1. GeSi5N8 in Pm, no. 6, -2% biaxial strain in the (010) plane: r²SCAN CBM effective mass 0.49 m0
2. Mg2CdO3 in C2/m, +1.5% biaxial strain in the (100) plane, other dimensions held: PBEsol CBM effective mass 0.25 m0
3. h-boron nitride, +1.6% uniaxial strain along [1-100]: GFN1-xTB (tight binding) CBM effective mass 0.72 m0
4. InPb2NbO6 in P4/mmm: r²SCAN (remark: doubtful) CBM effective mass 0.46 m0